{"compound": "hexagonal Hf₃B₂Bi", "space_group": "No. 194", "method": "LDA", "remark": "doubtful", "DOS near E_F (about ±0.4 eV) [states/eV per atom]": 0.417}
{"compound": "orthorhombic Ag₉Cu", "space_group": "No. 47", "method": "PBEsol", "DOS near E_F (about ±0.2 eV) [states/eV per atom]": 0.250}